Calculated properties

[r²SCAN+rVV10] bare Ta(110), surface Ta atom (bonded to 10 Ta, and to O and C of the adsorbate; level with the adsorbate-free surface's top heavy atom) beside reacted acetic acid (split into C2H3O (on Ta) and OH (on Ta)), coverage 0.81 per nm² (remark: other products may be lower): minimum bond distance r_min(Ta–Ta) = 2.78 Å, maximum Ta–Ta bond length = 3.38 Å, surface–adsorbate Ta–O bond length = 2.18 Å, surface–adsorbate Ta–C bond length = 2.26 Å